At the r2SCAN + T-matrix and Boltzmann transport level, V on Al's site in α-Al2O3 (R-3c) (neutral, 2 unpaired electrons, 1e20 defects/cm³, 300 K, relaxation-time approximation) (remark: this method missed its lab check; leaves out scattering by the defect's spin or reorientation) shows a vibrational frequency below which modes carry 50% of the phonon heat flux of 4.7 THz and a phonon mean free path Λ corresponding to a normalized cumulative thermal conductivity of 50% of 55 nm.

At the PBEsol (partly with r2SCAN force constants) + T-matrix and Boltzmann transport level, the Li_C defect in 4H-SiC (4H polytype, quasi-cubic (k) C site, charge +1, Li relaxed off the site, like an interstitial beside a vacancy, no free-carrier scattering, 1e20 defects/cm³, 300 K, relaxation-time approximation) (remark: the same calculation in r2SCAN missed its lab check on dopants that give free carriers; the defect's scattering is probably a little low; from a small supercell, whose images affect the defect strongly; sensitive to a small gap between the defect's levels) shows a vibrational frequency below which modes carry 50% of the phonon heat flux of 2.3 THz and a phonon mean free path Λ corresponding to a normalized cumulative thermal conductivity of 50% of 1800 nm.

According to r2SCAN + T-matrix and Boltzmann transport, the Sb_Te defect in ZnTe (charge -1, no free-carrier scattering, 1e20 defects/cm³, 300 K, relaxation-time approximation) (remark: this method missed its lab check on dopants that give free carriers; the defect's scattering is probably a little low; the change in the bonds probably reaches beyond the atoms calculated) has a vibrational frequency below which modes carry 50% of the phonon heat flux of 0.98 THz and a phonon mean free path Λ corresponding to a normalized cumulative thermal conductivity of 50% of 390 nm.

According to PBEsol (partly with r2SCAN force constants) + T-matrix and Boltzmann transport, the Co_Hf defect in monoclinic HfO₂ (charge -2, 3 unpaired electrons, no free-carrier scattering, 1e20 defects/cm³, 300 K, relaxation-time approximation) (remark: the same calculation in r2SCAN missed its lab check on dopants that give free carriers; the defect's scattering is probably a little low; leaves out scattering by the defect's spin or reorientation; the host's anharmonic force constants fit less well than usual) has a vibrational frequency below which modes carry 50% of the phonon heat flux of 2.1 THz and a phonon mean free path Λ corresponding to a normalized cumulative thermal conductivity of 50% of 37 nm.

At the HSE06 (partly with r2SCAN force constants) + T-matrix and Boltzmann transport level, the La_Ga defect in α-Ga₂O₃ (neutral, La relaxed off the site, 1e20 defects/cm³, 300 K, relaxation-time approximation) (remark: the same calculation in r2SCAN missed its lab check; the change in the bonds probably reaches beyond the atoms calculated) shows a vibrational frequency below which modes carry 50% of the phonon heat flux of 2.4 THz and a phonon mean free path Λ corresponding to a normalized cumulative thermal conductivity of 50% of 50 nm.

At the HSE06 (partly with r2SCAN force constants) + T-matrix and Boltzmann transport level, interstitial Ti in zinc-blende BP (F-43m) (charge +1, 3 unpaired electrons, no free-carrier scattering, 1e20 defects/cm³, 300 K, relaxation-time approximation) (remark: the same calculation in r2SCAN missed its lab check on dopants that give free carriers; leaves out scattering by the defect's spin or reorientation) shows a vibrational frequency below which modes carry 50% of the phonon heat flux of 3.3 THz and a phonon mean free path Λ corresponding to a normalized cumulative thermal conductivity of 50% of 950 nm.

At the HSE06 (partly with r2SCAN force constants) + T-matrix and Boltzmann transport level, Br replacing As in zincblende indium arsenide (F-43m) (defect charge +2, conc. 1E20 cm-3, temp. 300 K, relaxation-time approx., w/o free-carrier scattering) (remark: the same calculation in r2SCAN missed its lab check on dopants that give free carriers; the defect's scattering is probably a little low) shows a vibrational frequency below which modes carry 50% of the phonon heat flux of 0.85 THz and a phonon mean free path Λ corresponding to a normalized cumulative thermal conductivity of 50% of 470 nm.

According to r2SCAN + T-matrix and Boltzmann transport, the Pb_Mg defect in MgO (charge +2, no free-carrier scattering, 1e20 defects/cm³, 300 K, relaxation-time approximation) (remark: this method missed its lab check on dopants that give free carriers; the defect's scattering is probably a little low) has a vibrational frequency below which modes carry 50% of the phonon heat flux of 6.9 THz and a phonon mean free path Λ corresponding to a normalized cumulative thermal conductivity of 50% of 19 nm.

According to HSE06 (partly with r2SCAN force constants) + T-matrix and Boltzmann transport, the Crᵢ defect in AlN (charge +3, 3 unpaired electrons, no free-carrier scattering, 1e20 defects/cm³, 300 K, relaxation-time approximation) (remark: the same calculation in r2SCAN missed its lab check on dopants that give free carriers; the defect's scattering is probably a little low; leaves out scattering by the defect's spin or reorientation) has a vibrational frequency below which modes carry 50% of the phonon heat flux of 2.9 THz and a phonon mean free path Λ corresponding to a normalized cumulative thermal conductivity of 50% of 710 nm.

At the HSE06 (partly with r2SCAN force constants) + T-matrix and Boltzmann transport level, La on Ga's site in wurtzite GaN (P63mc) (charge +1, 1 unpaired electron, no free-carrier scattering, 1e20 defects/cm³, 300 K, relaxation-time approximation) (remark: the same calculation in r2SCAN missed its lab check on dopants that give free carriers; the defect's scattering is probably a little low; leaves out scattering by the defect's spin or reorientation; rough, as its electronic state depends on the k-points) shows a vibrational frequency below which modes carry 50% of the phonon heat flux of 3.6 THz and a phonon mean free path Λ corresponding to a normalized cumulative thermal conductivity of 50% of 120 nm.

According to PBEsol (partly with r2SCAN force constants) + T-matrix and Boltzmann transport, the Alᵢ defect in InP (charge +2, 1 unpaired electron, no free-carrier scattering, 1e20 defects/cm³, 300 K, relaxation-time approximation) (remark: the same calculation in r2SCAN missed its lab check on dopants that give free carriers; the defect's scattering is probably a little low; leaves out scattering by the defect's spin or reorientation) has a vibrational frequency below which modes carry 50% of the phonon heat flux of 1.0 THz and a phonon mean free path Λ corresponding to a normalized cumulative thermal conductivity of 50% of 590 nm.

At the PBEsol (partly with r2SCAN force constants) + T-matrix and Boltzmann transport level, the Cr_Ge defect in zinc-blende Ge₀.₅Si₀.₅ (ordered model, charge -1, 3 unpaired electrons, no free-carrier scattering, 1e20 defects/cm³, 300 K, relaxation-time approximation) (remark: the same calculation in r2SCAN missed its lab check on dopants that give free carriers; leaves out scattering by the defect's spin or reorientation; rough, as its electronic state depends on the k-points; the real, disordered material conducts heat much less well) shows a vibrational frequency below which modes carry 50% of the phonon heat flux of 3.0 THz and a phonon mean free path Λ corresponding to a normalized cumulative thermal conductivity of 50% of 69 nm.

At the PBEsol (partly with r2SCAN force constants) + T-matrix and Boltzmann transport level, the Znᵢ defect in cubic AlP (charge +2, no free-carrier scattering, 1e20 defects/cm³, 300 K, relaxation-time approximation) (remark: the same calculation in r2SCAN missed its lab check on dopants that give free carriers; the defect's scattering is probably a little low) shows a vibrational frequency below which modes carry 50% of the phonon heat flux of 1.8 THz and a phonon mean free path Λ corresponding to a normalized cumulative thermal conductivity of 50% of 320 nm.

According to r2SCAN + T-matrix and Boltzmann transport, the Fe_Al defect in AlSb (charge -1, 4 unpaired electrons, no free-carrier scattering, 1e20 defects/cm³, 300 K, relaxation-time approximation) (remark: this method missed its lab check on dopants that give free carriers; the defect's scattering is probably a little low; leaves out scattering by the defect's spin or reorientation) has a vibrational frequency below which modes carry 50% of the phonon heat flux of 1.4 THz and a phonon mean free path Λ corresponding to a normalized cumulative thermal conductivity of 50% of 250 nm.

At the r2SCAN + T-matrix and Boltzmann transport level, the Be_Ga defect in ZnInGaO₄ (R3m) (ordered model, charge +1, no free-carrier scattering, 1e20 defects/cm³, 300 K, relaxation-time approximation) (remark: this method missed its lab check on dopants that give free carriers; the defect's scattering is probably a little low; the real, disordered material conducts heat much less well) shows a vibrational frequency below which modes carry 50% of the phonon heat flux of 1.3 THz and a phonon mean free path Λ corresponding to a normalized cumulative thermal conductivity of 50% of 220 nm.

According to PBEsol (partly with r2SCAN force constants) + T-matrix and Boltzmann transport, C on Be's site in wurtzite BeO (P63mc) (charge -2, C relaxed off the site, like an interstitial beside a vacancy, no free-carrier scattering, 1e20 defects/cm³, 300 K, relaxation-time approximation) (remark: the same calculation in r2SCAN missed its lab check on dopants that give free carriers; the defect's scattering is probably a little low) has a vibrational frequency below which modes carry 50% of the phonon heat flux of 7.4 THz and a phonon mean free path Λ corresponding to a normalized cumulative thermal conductivity of 50% of 32 nm.